Relaxed structures from a DFT study of Cr on Ta's site at the 1/2⟨111⟩ edge dislocation in Ta (Im-3m)

They can include metastable forms and reference structures, such as a clean host or a free molecule. Learned potentials proposed many of the starting structures, and made any amorphous part.

The defect in the dipole's cell (CrTa413), relaxed in PBEsol with the first 233 atoms held:
414
Lattice="32.7401 0 0 0.522 27.8847 -2.6796 0 0 8.0389" pbc="T T T"
Ta 11.855 17.828 -1.352
Ta 6.124 22.392 -1.351
Ta 9.01 22.459 -1.354
Ta 11.891 22.471 -1.352
Ta 3.021 26.77 -1.357
Ta 6.016 26.922 -1.368
Ta 8.977 27.024 -1.365
Ta 6.289 17.736 -1.341
Ta 9.064 17.816 -1.35
Ta 11.919 27.045 -1.347
Ta 14.866 26.98 -1.337
Ta 6.184 5.792 -0.051
Ta 9.29 5.956 -0.074
Ta 5.526 10.532 -0.064
Ta 8.22 10.731 -0.057
Ta 0.45 1.016 0.001
Ta 18.372 1.148 -0.014
Ta 3.452 1.175 -0.011
Ta 6.456 1.334 -0.024
Ta 15.372 1.312 -0.002
Ta 9.433 1.44 -0.022
Ta 12.394 1.43 0
Ta 24.4 5.441 -0.013
Ta 27.278 5.415 -0.011
Ta 30.16 5.448 -0.01
Ta 0.31 5.53 -0.017
Ta 21.514 5.519 -0.007
Ta 3.221 5.647 -0.031
Ta 18.609 5.633 0.006
Ta 15.654 5.775 0.022
Ta 32.836 10.195 -0.029
Ta 2.827 10.346 -0.049
Ta 16.301 10.52 0.037
Ta 13.612 10.721 0.035
Ta 10.917 10.816 -0.008
Ta 5.425 15.317 -0.012
Ta 8.166 15.443 -0.017
Ta 13.68 15.44 -0.005
Ta 10.923 15.487 -0.01
Ta 5.278 20.05 0.007
Ta 8.097 20.133 -0.005
Ta 13.757 20.134 -0.019
Ta 10.927 20.164 -0.012
Ta 5.075 24.625 -0.025
Ta 8.014 24.724 -0.022
Ta 13.852 24.733 -0.004
Ta 10.933 24.766 -0.014
Ta 12.561 5.95 0.053
Ta 7.46 8.271 1.176
Ta 10.058 8.4 1.231
Ta 26.304 3.124 1.326
Ta 29.222 3.143 1.336
Ta 23.382 3.18 1.318
Ta 32.152 3.226 1.341
Ta 20.44 3.291 1.316
Ta 2.375 3.358 1.334
Ta 17.459 3.445 1.331
Ta 5.379 3.523 1.317
Ta 14.437 3.62 1.349
Ta 8.407 3.675 1.308
Ta 11.422 3.705 1.332
Ta 26.337 7.727 1.329
Ta 29.168 7.74 1.324
Ta 23.509 7.775 1.338
Ta 31.992 7.807 1.313
Ta 2.052 7.918 1.29
Ta 4.8 8.064 1.252
Ta 4.556 12.866 1.307
Ta 7.261 13.045 1.297
Ta 10 13.134 1.318
Ta 7.211 17.77 1.335
Ta 9.994 17.827 1.328
Ta 12.784 17.816 1.326
Ta 4.193 22.325 1.336
Ta 7.087 22.419 1.327
Ta 9.971 22.469 1.326
Ta 12.85 22.462 1.329
Ta 4.022 26.824 1.318
Ta 15.854 26.941 1.343
Ta 7.006 26.964 1.311
Ta 9.959 27.041 1.319
Ta 12.899 27.032 1.338
Ta 20.7 7.869 1.353
Ta 17.931 8 1.388
Ta 15.235 8.176 1.435
Ta 15.479 12.982 1.357
Ta 12.756 13.113 1.352
Ta 4.455 17.65 1.35
Ta 12.629 8.385 1.503
Ta 4.202 5.692 2.644
Ta 7.202 5.856 2.614
Ta 10.363 5.958 2.646
Ta 1.011 10.242 2.645
Ta 3.728 10.404 2.624
Ta 6.424 10.602 2.617
Ta 9.121 10.777 2.63
Ta 1.449 1.067 2.677
Ta 4.454 1.229 2.664
Ta 16.371 1.258 2.674
Ta 7.45 1.376 2.654
Ta 13.385 1.398 2.68
Ta 10.42 1.453 2.664
Ta 25.359 5.426 2.667
Ta 28.238 5.42 2.67
Ta 22.477 5.488 2.669
Ta 31.122 5.47 2.668
Ta 1.277 5.566 2.659
Ta 19.581 5.592 2.681
Ta 16.645 5.724 2.694
Ta 13.601 5.907 2.734
Ta 17.199 10.456 2.713
Ta 14.51 10.66 2.716
Ta 11.815 10.803 2.696
Ta 3.613 15.205 2.676
Ta 6.336 15.366 2.664
Ta 14.595 15.405 2.675
Ta 9.084 15.467 2.664
Ta 11.843 15.481 2.672
Ta 6.216 20.083 2.682
Ta 9.04 20.15 2.671
Ta 11.871 20.161 2.666
Ta 3.096 24.533 2.661
Ta 6.058 24.664 2.655
Ta 8.988 24.746 2.66
Ta 14.828 24.707 2.678
Ta 11.906 24.763 2.67
Ta 8.321 8.349 3.827
Ta 5.696 8.124 3.917
Ta 27.276 3.122 4.009
Ta 21.424 3.248 3.995
Ta 24.357 3.154 4
Ta 30.196 3.165 4.017
Ta 0.395 3.265 4.02
Ta 3.371 3.411 4.008
Ta 18.457 3.39 4.005
Ta 6.389 3.582 3.99
Ta 15.448 3.561 4.022
Ta 9.412 3.696 3.997
Ta 12.428 3.689 4.02
Ta 27.281 7.724 4.008
Ta 0.189 7.84 3.988
Ta 21.633 7.833 4.026
Ta 24.45 7.754 4.015
Ta 30.111 7.757 4.001
Ta 2.975 7.963 3.957
Ta 10.906 8.393 4.021
Ta 2.755 12.745 3.994
Ta 5.456 12.93 3.983
Ta 8.17 13.087 3.979
Ta 10.92 13.139 4.009
Ta 13.668 13.081 4.038
Ta 5.37 17.695 4.024
Ta 8.136 17.797 4.011
Ta 10.925 17.831 4.008
Ta 13.711 17.797 4.004
Ta 5.159 22.36 4.012
Ta 8.049 22.442 4.005
Ta 13.809 22.446 4.009
Ta 10.931 22.473 4.006
Ta 2.019 26.716 4.007
Ta 5.021 26.875 3.994
Ta 16.845 26.896 4.022
Ta 7.993 26.998 3.992
Ta 10.939 27.048 4.005
Ta 13.882 27.01 4.021
Ta 18.849 7.953 4.055
Ta 16.126 8.109 4.093
Ta 13.497 8.335 4.184
Ta 17.372 1.202 5.349
Ta 5.456 1.284 5.339
Ta 8.444 1.413 5.335
Ta 26.318 5.417 5.347
Ta 29.198 5.43 5.35
Ta 23.439 5.462 5.347
Ta 32.085 5.498 5.346
Ta 2.246 5.605 5.333
Ta 5.189 5.74 5.317
Ta 8.249 5.922 5.276
Ta 1.921 10.292 5.318
Ta 4.627 10.466 5.299
Ta 7.32 10.672 5.3
Ta 10.018 10.806 5.327
Ta 7.25 15.409 5.342
Ta 10.004 15.482 5.346
Ta 12.814 20.15 5.343
Ta 9.983 20.16 5.349
Ta 4.088 24.581 5.337
Ta 7.038 24.697 5.336
Ta 9.961 24.76 5.342
Ta 32.195 0.968 5.363
Ta 2.45 1.121 5.352
Ta 11.407 1.449 5.353
Ta 14.378 1.357 5.36
Ta 20.549 5.554 5.356
Ta 17.63 5.677 5.368
Ta 14.644 5.837 5.394
Ta 11.507 5.959 5.377
Ta 18.097 10.394 5.388
Ta 15.404 10.589 5.397
Ta 12.712 10.77 5.39
Ta 4.518 15.263 5.351
Ta 12.762 15.465 5.354
Ta 4.345 20.013 5.374
Ta 7.156 20.11 5.358
Ta 12.879 24.753 5.352
Ta 9.189 8.391 6.52
Ta 3.892 8.011 6.624
Ta 6.586 8.191 6.572
Ta 25.331 3.135 6.682
Ta 28.249 3.129 6.692
Ta 22.405 3.211 6.675
Ta 31.172 3.193 6.699
Ta 1.382 3.31 6.697
Ta 19.451 3.338 6.679
Ta 4.373 3.466 6.682
Ta 16.456 3.501 6.696
Ta 7.401 3.637 6.664
Ta 10.419 3.708 6.684
Ta 13.432 3.663 6.708
Ta 25.393 7.737 6.691
Ta 28.225 7.728 6.686
Ta 22.569 7.802 6.701
Ta 31.052 7.78 6.677
Ta 1.123 7.877 6.66
Ta 19.771 7.909 6.722
Ta 3.656 12.804 6.67
Ta 6.357 12.991 6.659
Ta 14.575 13.037 6.719
Ta 9.083 13.117 6.666
Ta 11.839 13.132 6.7
Ta 17.023 8.051 6.76
Ta 14.357 8.252 6.83
Ta 11.758 8.401 6.805
Ta 25.491 17.116 -1.377
Ta 22.804 17.301 -1.389
Ta 20.116 17.497 -1.384
Ta 17.398 17.654 -1.37
Ta 14.639 17.771 -1.358
Ta 26.681 21.915 -1.407
Ta 23.581 22.039 -1.371
Ta 20.593 22.205 -1.36
Ta 17.668 22.33 -1.354
Ta 26.798 26.426 -1.361
Ta 23.837 26.516 -1.366
Ta 20.844 26.678 -1.354
Ta 28.179 17.091 -1.331
Ta 30.873 17.233 -1.308
Ta 0.827 17.433 -1.308
Ta 3.54 17.601 -1.324
Ta 29.961 21.966 -1.293
Ta 33.022 22.151 -1.33
Ta 3.224 22.283 -1.341
Ta 14.774 22.424 -1.35
Ta 29.765 26.476 -1.343
Ta 32.755 26.608 -1.346
Ta 17.844 26.843 -1.341
Ta 24.719 19.512 -0.09
Ta 22.103 19.777 -0.074
Ta 27.268 0.835 -0.01
Ta 24.329 0.871 -0.025
Ta 30.215 0.891 0.001
Ta 21.369 0.985 -0.027
Ta 24.497 10.093 -0.007
Ta 27.283 10.06 -0.011
Ta 30.07 10.097 -0.015
Ta 21.731 10.192 0.006
Ta 18.999 10.338 0.023
Ta 24.539 14.807 -0.035
Ta 27.283 14.768 -0.002
Ta 30.029 14.813 0.017
Ta 21.826 14.968 -0.029
Ta 32.742 14.973 0.012
Ta 19.127 15.148 -0.021
Ta 2.706 15.15 0
Ta 16.419 15.315 -0.009
Ta 27.282 19.517 -0.035
Ta 2.483 19.927 0.033
Ta 19.372 19.933 -0.041
Ta 16.581 20.054 -0.026
Ta 25.792 24.178 -0.024
Ta 28.802 24.192 -0.01
Ta 22.772 24.312 -0.019
Ta 31.827 24.313 -0.003
Ta 2.1 24.48 -0.016
Ta 19.76 24.492 -0.005
Ta 16.789 24.637 0.004
Ta 32.493 19.776 0.066
Ta 29.857 19.554 0.157
Ta 26.364 12.413 1.326
Ta 29.122 12.429 1.332
Ta 23.612 12.485 1.325
Ta 31.868 12.532 1.331
Ta 20.884 12.628 1.334
Ta 1.851 12.691 1.319
Ta 18.18 12.8 1.348
Ta 26.367 17.143 1.335
Ta 23.69 17.213 1.294
Ta 21.012 17.438 1.296
Ta 18.308 17.605 1.307
Ta 15.56 17.736 1.318
Ta 24.681 21.927 1.27
Ta 27.925 21.937 1.325
Ta 1.269 22.196 1.346
Ta 21.583 22.15 1.315
Ta 18.634 22.289 1.322
Ta 15.735 22.397 1.329
Ta 27.785 26.425 1.332
Ta 24.829 26.471 1.316
Ta 30.759 26.515 1.339
Ta 21.848 26.618 1.322
Ta 1.019 26.663 1.33
Ta 18.845 26.788 1.336
Ta 29.061 17.136 1.366
Ta 31.758 17.314 1.38
Ta 1.725 17.496 1.369
Ta 31.023 22.04 1.367
Cr 25.537 19.383 2.537
Ta 22.729 14.906 2.649
Ta 23.115 19.716 2.585
Ta 20.323 19.89 2.615
Ta 17.524 20.018 2.649
Ta 23.795 24.232 2.645
Ta 25.31 0.849 2.659
Ta 28.248 0.844 2.677
Ta 22.359 0.939 2.652
Ta 31.202 0.925 2.683
Ta 19.374 1.091 2.661
Ta 25.423 10.074 2.671
Ta 28.213 10.065 2.668
Ta 30.996 10.124 2.66
Ta 22.65 10.153 2.68
Ta 19.906 10.286 2.696
Ta 25.451 14.782 2.652
Ta 28.204 14.761 2.678
Ta 30.938 14.86 2.696
Ta 0.903 15.036 2.686
Ta 20.029 15.094 2.656
Ta 17.325 15.264 2.668
Ta 27.955 19.511 2.746
Ta 0.628 19.832 2.733
Ta 3.402 19.971 2.702
Ta 14.704 20.111 2.659
Ta 26.792 24.149 2.669
Ta 29.805 24.211 2.685
Ta 20.766 24.429 2.668
Ta 32.835 24.371 2.673
Ta 17.776 24.591 2.683
Ta 30.647 19.649 2.805
Ta 25.654 21.824 3.883
Ta 27.283 12.406 4.008
Ta 24.527 12.452 4.006
Ta 30.041 12.452 4.013
Ta 21.79 12.576 4.01
Ta 32.78 12.582 4.007
Ta 19.081 12.742 4.023
Ta 16.381 12.923 4.033
Ta 27.287 17.063 4.005
Ta 24.603 17.2 3.953
Ta 29.976 17.177 4.043
Ta 21.917 17.377 3.968
Ta 2.632 17.548 4.041
Ta 19.22 17.56 3.976
Ta 16.482 17.698 3.993
Ta 28.937 21.922 4.049
Ta 22.578 22.101 3.985
Ta 32.033 22.098 4.034
Ta 2.251 22.24 4.022
Ta 19.613 22.243 3.994
Ta 16.701 22.365 4.007
Ta 25.813 26.437 3.997
Ta 28.769 26.44 4.016
Ta 22.85 26.56 3.997
Ta 31.751 26.554 4.018
Ta 19.845 26.731 4.01
Ta 32.665 17.372 4.053
Ta 26.414 19.438 5.214
Ta 23.852 19.641 5.247
Ta 26.289 0.836 5.343
Ta 23.346 0.899 5.333
Ta 20.373 1.035 5.336
Ta 26.352 10.062 5.349
Ta 29.143 10.076 5.346
Ta 31.917 10.158 5.335
Ta 26.368 14.755 5.345
Ta 23.635 14.863 5.32
Ta 20.931 15.031 5.333
Ta 18.23 15.208 5.342
Ta 21.201 19.838 5.282
Ta 18.448 19.979 5.319
Ta 15.644 20.085 5.335
Ta 24.793 24.187 5.321
Ta 27.793 24.166 5.345
Ta 1.101 24.424 5.348
Ta 21.77 24.376 5.343
Ta 29.23 0.864 5.36
Ta 23.571 10.119 5.355
Ta 20.816 10.238 5.37
Ta 29.122 14.779 5.369
Ta 31.845 14.91 5.374
Ta 1.806 15.092 5.362
Ta 15.511 15.363 5.353
Ta 31.594 19.709 5.438
Ta 1.562 19.881 5.399
Ta 30.811 24.249 5.364
Ta 18.769 24.543 5.358
Ta 15.809 24.674 5.361
Ta 28.984 19.502 5.491
Ta 25.445 12.425 6.685
Ta 28.205 12.412 6.691
Ta 22.698 12.527 6.685
Ta 30.957 12.488 6.693
Ta 0.947 12.633 6.683
Ta 19.981 12.684 6.698
Ta 17.279 12.86 6.709

The defect in the dipole's cell (CrTa413), relaxed in PBEsol with the first 234 atoms held:
414
Lattice="32.7401 0 0 0.522 27.8847 -2.6796 0 0 8.0389" pbc="T T T"
Ta 11.855 17.828 -1.352
Ta 14.636 17.769 -1.359
Ta 6.124 22.392 -1.351
Ta 14.77 22.425 -1.352
Ta 9.01 22.459 -1.354
Ta 11.891 22.471 -1.352
Ta 3.021 26.77 -1.357
Ta 6.016 26.922 -1.368
Ta 8.977 27.024 -1.365
Ta 6.289 17.736 -1.341
Ta 9.064 17.816 -1.35
Ta 17.841 26.846 -1.341
Ta 11.919 27.045 -1.347
Ta 14.866 26.98 -1.337
Ta 6.184 5.792 -0.051
Ta 9.29 5.956 -0.074
Ta 5.526 10.532 -0.064
Ta 8.22 10.731 -0.057
Ta 0.45 1.016 0.001
Ta 18.372 1.148 -0.014
Ta 3.452 1.175 -0.011
Ta 6.456 1.334 -0.024
Ta 15.372 1.312 -0.002
Ta 9.433 1.44 -0.022
Ta 12.394 1.43 0
Ta 24.4 5.441 -0.013
Ta 27.278 5.415 -0.011
Ta 30.16 5.448 -0.01
Ta 0.31 5.53 -0.017
Ta 21.514 5.519 -0.007
Ta 3.221 5.647 -0.031
Ta 18.609 5.633 0.006
Ta 15.654 5.775 0.022
Ta 2.827 10.346 -0.049
Ta 18.999 10.337 0.022
Ta 16.301 10.52 0.037
Ta 13.612 10.721 0.035
Ta 10.917 10.816 -0.008
Ta 5.425 15.317 -0.012
Ta 8.166 15.443 -0.017
Ta 13.68 15.44 -0.005
Ta 10.923 15.487 -0.01
Ta 5.278 20.05 0.007
Ta 8.097 20.133 -0.005
Ta 13.757 20.134 -0.019
Ta 10.927 20.164 -0.012
Ta 5.075 24.625 -0.025
Ta 8.014 24.724 -0.022
Ta 13.852 24.733 -0.004
Ta 10.933 24.766 -0.014
Ta 12.561 5.95 0.053
Ta 7.46 8.271 1.176
Ta 10.058 8.4 1.231
Ta 26.304 3.124 1.326
Ta 29.222 3.143 1.336
Ta 23.382 3.18 1.318
Ta 32.152 3.226 1.341
Ta 20.44 3.291 1.316
Ta 2.375 3.358 1.334
Ta 17.459 3.445 1.331
Ta 5.379 3.523 1.317
Ta 14.437 3.62 1.349
Ta 8.407 3.675 1.308
Ta 11.422 3.705 1.332
Ta 26.337 7.727 1.329
Ta 29.168 7.74 1.324
Ta 23.509 7.775 1.338
Ta 31.992 7.807 1.313
Ta 2.052 7.918 1.29
Ta 4.8 8.064 1.252
Ta 4.556 12.866 1.307
Ta 7.261 13.045 1.297
Ta 10 13.134 1.318
Ta 7.211 17.77 1.335
Ta 9.994 17.827 1.328
Ta 12.784 17.816 1.326
Ta 7.087 22.419 1.327
Ta 9.971 22.469 1.326
Ta 12.85 22.462 1.329
Ta 4.022 26.824 1.318
Ta 15.854 26.941 1.343
Ta 7.006 26.964 1.311
Ta 9.959 27.041 1.319
Ta 12.899 27.032 1.338
Ta 20.7 7.869 1.353
Ta 17.931 8 1.388
Ta 15.235 8.176 1.435
Ta 15.479 12.982 1.357
Ta 12.756 13.113 1.352
Ta 12.629 8.385 1.503
Ta 4.202 5.692 2.644
Ta 7.202 5.856 2.614
Ta 10.363 5.958 2.646
Ta 1.011 10.242 2.645
Ta 3.728 10.404 2.624
Ta 6.424 10.602 2.617
Ta 9.121 10.777 2.63
Ta 1.449 1.067 2.677
Ta 19.371 1.094 2.661
Ta 4.454 1.229 2.664
Ta 16.371 1.258 2.674
Ta 7.45 1.376 2.654
Ta 13.385 1.398 2.68
Ta 10.42 1.453 2.664
Ta 25.359 5.426 2.667
Ta 28.238 5.42 2.67
Ta 22.477 5.488 2.669
Ta 31.122 5.47 2.668
Ta 1.277 5.566 2.659
Ta 19.581 5.592 2.681
Ta 16.645 5.724 2.694
Ta 13.601 5.907 2.734
Ta 17.199 10.456 2.713
Ta 14.51 10.66 2.716
Ta 11.815 10.803 2.696
Ta 6.336 15.366 2.664
Ta 14.595 15.405 2.675
Ta 9.084 15.467 2.664
Ta 11.843 15.481 2.672
Ta 6.216 20.083 2.682
Ta 9.04 20.15 2.671
Ta 14.699 20.112 2.657
Ta 11.871 20.161 2.666
Ta 6.058 24.664 2.655
Ta 8.988 24.746 2.66
Ta 14.828 24.707 2.678
Ta 11.906 24.763 2.67
Ta 8.321 8.349 3.827
Ta 5.696 8.124 3.917
Ta 27.276 3.122 4.009
Ta 21.424 3.248 3.995
Ta 24.357 3.154 4
Ta 30.196 3.165 4.017
Ta 0.395 3.265 4.02
Ta 3.371 3.411 4.008
Ta 18.457 3.39 4.005
Ta 6.389 3.582 3.99
Ta 15.448 3.561 4.022
Ta 9.412 3.696 3.997
Ta 12.428 3.689 4.02
Ta 27.281 7.724 4.008
Ta 0.189 7.84 3.988
Ta 21.633 7.833 4.026
Ta 24.45 7.754 4.015
Ta 30.111 7.757 4.001
Ta 2.975 7.963 3.957
Ta 10.906 8.393 4.021
Ta 5.456 12.93 3.983
Ta 16.379 12.921 4.033
Ta 8.17 13.087 3.979
Ta 10.92 13.139 4.009
Ta 13.668 13.081 4.038
Ta 5.37 17.695 4.024
Ta 8.136 17.797 4.011
Ta 10.925 17.831 4.008
Ta 13.711 17.797 4.004
Ta 5.159 22.36 4.012
Ta 8.049 22.442 4.005
Ta 13.809 22.446 4.009
Ta 10.931 22.473 4.006
Ta 5.021 26.875 3.994
Ta 16.845 26.896 4.022
Ta 7.993 26.998 3.992
Ta 10.939 27.048 4.005
Ta 13.882 27.01 4.021
Ta 18.849 7.953 4.055
Ta 16.126 8.109 4.093
Ta 13.497 8.335 4.184
Ta 17.372 1.202 5.349
Ta 5.456 1.284 5.339
Ta 8.444 1.413 5.335
Ta 26.318 5.417 5.347
Ta 29.198 5.43 5.35
Ta 23.439 5.462 5.347
Ta 32.085 5.498 5.346
Ta 2.246 5.605 5.333
Ta 5.189 5.74 5.317
Ta 8.249 5.922 5.276
Ta 1.921 10.292 5.318
Ta 4.627 10.466 5.299
Ta 7.32 10.672 5.3
Ta 10.018 10.806 5.327
Ta 7.25 15.409 5.342
Ta 10.004 15.482 5.346
Ta 12.814 20.15 5.343
Ta 9.983 20.16 5.349
Ta 4.088 24.581 5.337
Ta 7.038 24.697 5.336
Ta 9.961 24.76 5.342
Ta 32.195 0.968 5.363
Ta 2.45 1.121 5.352
Ta 11.407 1.449 5.353
Ta 14.378 1.357 5.36
Ta 20.549 5.554 5.356
Ta 17.63 5.677 5.368
Ta 14.644 5.837 5.394
Ta 11.507 5.959 5.377
Ta 18.097 10.394 5.388
Ta 15.404 10.589 5.397
Ta 12.712 10.77 5.39
Ta 4.518 15.263 5.351
Ta 15.508 15.362 5.352
Ta 12.762 15.465 5.354
Ta 7.156 20.11 5.358
Ta 15.805 24.675 5.359
Ta 12.879 24.753 5.352
Ta 9.189 8.391 6.52
Ta 3.892 8.011 6.624
Ta 6.586 8.191 6.572
Ta 25.331 3.135 6.682
Ta 28.249 3.129 6.692
Ta 22.405 3.211 6.675
Ta 31.172 3.193 6.699
Ta 1.382 3.31 6.697
Ta 19.451 3.338 6.679
Ta 4.373 3.466 6.682
Ta 16.456 3.501 6.696
Ta 7.401 3.637 6.664
Ta 10.419 3.708 6.684
Ta 13.432 3.663 6.708
Ta 25.393 7.737 6.691
Ta 28.225 7.728 6.686
Ta 22.569 7.802 6.701
Ta 31.052 7.78 6.677
Ta 1.123 7.877 6.66
Ta 19.771 7.909 6.722
Ta 3.656 12.804 6.67
Ta 6.357 12.991 6.659
Ta 14.575 13.037 6.719
Ta 9.083 13.117 6.666
Ta 11.839 13.132 6.7
Ta 17.023 8.051 6.76
Ta 14.357 8.252 6.83
Ta 11.758 8.401 6.805
Ta 25.508 17.154 -1.4
Ta 22.817 17.318 -1.39
Ta 20.126 17.506 -1.386
Ta 17.399 17.654 -1.371
Ta 26.649 21.804 -1.433
Ta 23.567 22.051 -1.366
Ta 20.588 22.199 -1.365
Ta 17.665 22.329 -1.354
Ta 26.797 26.417 -1.358
Ta 23.843 26.514 -1.362
Ta 20.845 26.678 -1.352
Ta 28.189 17.08 -1.342
Ta 30.874 17.239 -1.318
Ta 0.824 17.435 -1.314
Ta 3.54 17.601 -1.327
Ta 29.972 21.966 -1.315
Ta 33.025 22.146 -1.334
Ta 3.223 22.282 -1.344
Ta 29.755 26.466 -1.342
Ta 32.75 26.603 -1.347
Ta 27.273 19.434 -0.053
Ta 24.719 19.568 -0.134
Ta 22.1 19.783 -0.082
Ta 27.268 0.833 -0.01
Ta 24.33 0.868 -0.023
Ta 30.214 0.889 0.002
Ta 21.369 0.986 -0.026
Ta 24.496 10.092 -0.007
Ta 27.282 10.059 -0.011
Ta 30.071 10.097 -0.016
Ta 21.731 10.195 0.007
Ta 32.836 10.199 -0.03
Ta 27.287 14.748 -0.007
Ta 24.543 14.819 -0.038
Ta 30.033 14.815 0.011
Ta 21.832 14.972 -0.027
Ta 32.746 14.97 0.009
Ta 2.707 15.152 -0.003
Ta 19.133 15.151 -0.021
Ta 16.421 15.315 -0.009
Ta 2.482 19.928 0.025
Ta 19.37 19.935 -0.048
Ta 16.581 20.053 -0.028
Ta 25.788 24.157 -0.029
Ta 28.796 24.18 -0.011
Ta 22.773 24.321 -0.013
Ta 31.823 24.305 -0.005
Ta 2.101 24.48 -0.019
Ta 19.762 24.492 -0.003
Ta 16.789 24.637 0.003
Ta 29.852 19.556 0.119
Ta 32.487 19.772 0.053
Ta 26.364 12.409 1.327
Ta 29.124 12.428 1.331
Ta 23.61 12.485 1.326
Ta 31.87 12.532 1.33
Ta 20.884 12.63 1.335
Ta 1.851 12.691 1.318
Ta 18.18 12.8 1.347
Ta 26.389 17.077 1.313
Ta 23.699 17.235 1.296
Ta 21.015 17.437 1.295
Ta 18.31 17.605 1.306
Ta 4.45 17.651 1.348
Ta 15.562 17.736 1.318
Ta 27.818 21.918 1.308
Ta 24.619 21.974 1.309
Ta 1.267 22.198 1.34
Ta 21.575 22.157 1.323
Ta 4.192 22.322 1.333
Ta 18.634 22.292 1.325
Ta 15.735 22.397 1.328
Ta 27.783 26.425 1.327
Ta 24.829 26.474 1.317
Ta 30.759 26.514 1.336
Ta 21.842 26.624 1.324
Ta 1.017 26.662 1.329
Ta 18.841 26.79 1.336
Ta 29.078 17.129 1.355
Ta 31.769 17.302 1.369
Ta 1.727 17.494 1.364
Ta 31.002 22.032 1.36
Ta 25.45 14.773 2.649
Ta 25.584 19.452 2.587
Ta 22.994 19.714 2.595
Ta 20.29 19.886 2.631
Ta 25.311 0.848 2.659
Ta 28.248 0.841 2.676
Ta 22.36 0.94 2.651
Ta 31.202 0.925 2.682
Ta 25.424 10.074 2.67
Ta 28.214 10.064 2.668
Ta 30.995 10.126 2.66
Ta 22.65 10.153 2.682
Ta 19.906 10.286 2.696
Ta 28.202 14.774 2.685
Ta 22.728 14.91 2.65
Ta 30.936 14.86 2.693
Ta 0.901 15.035 2.685
Ta 20.027 15.09 2.657
Ta 3.608 15.209 2.674
Ta 17.325 15.263 2.668
Ta 28.13 19.516 2.735
Ta 0.653 19.832 2.728
Ta 3.408 19.972 2.7
Ta 17.514 20.017 2.65
Ta 26.798 24.155 2.666
Ta 29.807 24.22 2.67
Ta 23.781 24.255 2.661
Ta 20.755 24.437 2.673
Ta 32.834 24.37 2.668
Ta 3.095 24.532 2.658
Ta 17.773 24.594 2.684
Ta 30.723 19.632 2.797
Ta 24.527 12.45 4.005
Ta 27.285 12.408 4.006
Ta 30.04 12.456 4.01
Ta 21.79 12.577 4.011
Ta 32.778 12.583 4.006
Ta 2.752 12.749 3.993
Ta 19.08 12.742 4.025
Ta 27.264 17.125 4.03
Ta 24.585 17.153 3.982
Ta 29.96 17.194 4.047
Ta 21.911 17.377 3.976
Ta 2.628 17.552 4.04
Ta 19.216 17.553 3.984
Ta 16.479 17.696 3.994
Ta 25.775 21.853 3.968
Ta 28.991 21.961 4.015
Ta 22.574 22.099 3.994
Ta 32.03 22.095 4.032
Ta 2.247 22.241 4.019
Ta 19.603 22.246 4
Ta 16.697 22.365 4.008
Ta 25.819 26.437 3.999
Ta 28.769 26.439 4.017
Ta 22.849 26.563 4
Ta 31.753 26.557 4.016
Ta 2.02 26.717 4.005
Ta 19.844 26.732 4.013
Ta 32.656 17.381 4.054
Ta 24.015 19.661 5.248
Ta 26.29 0.836 5.344
Ta 23.347 0.9 5.333
Ta 20.372 1.037 5.337
Ta 26.353 10.063 5.349
Ta 29.143 10.078 5.346
Ta 31.917 10.159 5.335
Ta 26.368 14.762 5.339
Ta 23.634 14.854 5.329
Ta 20.931 15.037 5.335
Ta 18.229 15.209 5.344
Cr 26.417 19.334 5.275
Ta 21.244 19.842 5.286
Ta 18.456 19.978 5.322
Ta 15.644 20.083 5.335
Ta 24.8 24.181 5.326
Ta 1.099 24.425 5.346
Ta 21.768 24.373 5.345
Ta 29.23 0.862 5.361
Ta 23.572 10.12 5.356
Ta 20.816 10.238 5.37
Ta 29.119 14.783 5.364
Ta 31.841 14.917 5.37
Ta 1.803 15.096 5.36
Ta 31.536 19.718 5.446
Ta 1.543 19.884 5.397
Ta 4.335 20.011 5.372
Ta 27.786 24.139 5.355
Ta 30.806 24.25 5.361
Ta 18.763 24.544 5.361
Ta 28.825 19.548 5.459
Ta 25.444 12.427 6.686
Ta 28.203 12.412 6.688
Ta 22.7 12.53 6.688
Ta 30.956 12.489 6.691
Ta 0.947 12.635 6.68
Ta 19.982 12.686 6.699
Ta 17.281 12.86 6.709
